MnO (space group #29) / r2SCAN+U / D_calc: 4.37 g/cm3 / E_hull (compound itself excluded from the hull): 19 meV per atom; vs observed: MnO (manganosite, Fm-3m): density 5.364 g/cm³ (printed as specific gravity)
CuP (space group #2), spin-paired calculation / r2SCAN+rVV10 / D_calc: 5.10 g/cm3 / cohesion energy: 3.87 eV atom⁻¹ / electronic DOS g(EF): 0.237 per eV per atom
CdY2S4 (space group #119) / r2SCAN+rVV10 / D_calc: 4.35 g/cm3 / E_hull (compound itself excluded from the hull): 41 meV per atom / cohesion energy: 5.11 eV atom⁻¹; vs observed: CdY2S4 (spinel, Fd-3m): density 3.94 g/cm³ (X-ray density)
MoAsO4 (space group #14) / r2SCAN+U / D_calc: 4.62 g/cm3 / E_hull (compound itself excluded from the hull): 46 meV per atom
ZrSi2N4 (space group P6122) / r²SCAN / D_calc: 4.25 g/cm3 / E_hull (compound itself excluded from the hull): 185 meV per atom / cohesion energy: 6.15 eV atom⁻¹
ordered Sc0.25Ga0.75N (space group #26) / r²SCAN / D_calc: 5.33 g/cm3 / E_hull (compound itself excluded from the hull): 109 meV per atom / cohesion energy: 4.89 eV atom⁻¹
GaBe2CuSe4 (space group #82) / r²SCAN / D_calc: 5.02 g/cm3 / E_hull (compound itself excluded from the hull): 18 meV per atom / cohesion energy: 3.79 eV atom⁻¹
In6AuCs3 (space group #221) / r²SCAN / D_calc: 5.49 g/cm3 / E_hull (compound itself excluded from the hull): 105 meV per atom / cohesion energy: 2.19 eV atom⁻¹ / electronic DOS g(EF): 0.27 per eV per atom
SnCuW2 (space group #166) / r²SCAN / D_calc: 12.89 g/cm3 / E_hull (compound itself excluded from the hull): 92 meV per atom / cohesion energy: 5.68 eV atom⁻¹ / electronic DOS g(EF): 0.39 per eV per atom
AuLa3O6 (space group #14) / r²SCAN / D_calc: 7.02 g/cm3 / E_hull (compound itself excluded from the hull): 127 meV per atom / cohesion energy: 6.00 eV atom⁻¹
Ni3CdXeO8 (space group #166) / r2SCAN+U / D_calc: 4.90 g/cm3 / E_hull (compound itself excluded from the hull): 377 meV per atom
Ag3V4Ba3 (space group #160) / r²SCAN / D_calc: 5.47 g/cm3 / E_hull (compound itself excluded from the hull): 484 meV per atom / cohesion energy: 3.02 eV atom⁻¹ / electronic DOS g(EF): 0.73 per eV per atom
MoGa2BaS6 (space group #2) / r²SCAN / D_calc: 3.78 g/cm3 / E_hull (compound itself excluded from the hull): 96 meV per atom / cohesion energy: 4.29 eV atom⁻¹
La2Zn2BN3 (space group Pmma) / r²SCAN / D_calc: 5.92 g/cm3 / E_hull (compound itself excluded from the hull): 241 meV per atom / cohesion energy: 4.88 eV atom⁻¹ / electronic DOS g(EF): 0.19 per eV per atom
Mg3HfO5 (space group Pmma) / r²SCAN / D_calc: 5.63 g/cm3 / E_hull (compound itself excluded from the hull): 53 meV per atom / cohesion energy: 6.05 eV atom⁻¹
ZnY2SrO5 (space group #62) / r²SCAN / D_calc: 5.09 g/cm3 / E_hull (compound itself excluded from the hull): 93 meV per atom / cohesion energy: 5.95 eV atom⁻¹
Ni2Sb2Se5 (space group Cm) / r2SCAN+rVV10 / D_calc: 6.30 g/cm3 / E_hull (compound itself excluded from the hull): 49 meV per atom / cohesion energy: 3.50 eV atom⁻¹
Co2V4LiB12 (space group #71) / r²SCAN / D_calc: 5.18 g/cm3 / cohesion energy: 6.07 eV atom⁻¹ / electronic DOS g(EF): 0.311 per eV per atom
Ti9Li8C79 (space group #65) / r²SCAN / D_calc: 2.58 g/cm3 / E_hull (compound itself excluded from the hull): 58 meV per atom / cohesion energy: 6.98 eV atom⁻¹ / electronic DOS g(EF): 0.15 per eV per atom
MnMgGeTe3 (space group #31) / r2SCAN+rVV10 / D_calc: 5.36 g/cm3 / E_hull (compound itself excluded from the hull): 56 meV per atom / cohesion energy: 3.31 eV atom⁻¹
Sr3O6S (space group #68) / r2SCAN+rVV10 / D_calc: 4.41 g/cm3 / E_hull (compound itself excluded from the hull): 52 meV per atom / cohesion energy: 5.26 eV atom⁻¹
Zn2OS (space group #33) / r2SCAN+rVV10 / D_calc: 4.93 g/cm3 / E_hull (compound itself excluded from the hull): 47 meV per atom / cohesion energy: 3.60 eV atom⁻¹
Cr2PtRb2Te4 (space group #69) / r2SCAN+rVV10 / D_calc: 5.75 g/cm3 / E_hull (compound itself excluded from the hull): 91 meV per atom / cohesion energy: 3.47 eV atom⁻¹
ScMnN2 (space group #156) / r²SCAN / D_calc: 4.59 g/cm3 / cohesion energy: 5.35 eV atom⁻¹ / electronic DOS g(EF): 0.345 per eV per atom
In2AsN (space group #143) / r2SCAN+rVV10 / D_calc: 6.21 g/cm3 / E_hull (compound itself excluded from the hull): 99 meV per atom / cohesion energy: 3.44 eV atom⁻¹ / electronic DOS g(EF): 0.01 per eV per atom
PdBe2Br6 (space group #53) / optB86b-vdW / D_calc: 4.27 g/cm3 / E_hull (compound itself excluded from the hull): 35 meV per atom
CaY2HfSe6 (space group Fdd2) / r²SCAN / D_calc: 5.19 g/cm3 / E_hull (compound itself excluded from the hull): 49 meV per atom / cohesion energy: 5.17 eV atom⁻¹
Ba2Sr2BeO5 (space group Pmc21) / r²SCAN / D_calc: 5.24 g/cm3 / E_hull (compound itself excluded from the hull): 27 meV per atom / cohesion energy: 5.46 eV atom⁻¹
TiGaAuS4 (space group #14) / r2SCAN+rVV10 / D_calc: 4.97 g/cm3 / E_hull (compound itself excluded from the hull): 11 meV per atom / cohesion energy: 4.38 eV atom⁻¹ / electronic DOS g(EF): 0.07 per eV per atom
AcSbS3 (space group #140) / r2SCAN+rVV10 / D_calc: 5.72 g/cm3 / E_hull (compound itself excluded from the hull): 162 meV per atom / cohesion energy: 4.45 eV atom⁻¹ / electronic DOS g(EF): 0.01 per eV per atom
HfC2O6 (space group #2) / r2SCAN+rVV10 / D_calc: 5.06 g/cm3 / E_hull (compound itself excluded from the hull): 52 meV per atom / cohesion energy: 6.51 eV atom⁻¹
TiF3 (space group #15) / r2SCAN+U+rVV10 / D_calc: 3.38 g/cm3; vs observed: TiF3 (R-3c): density 3 g/cm³ (powder)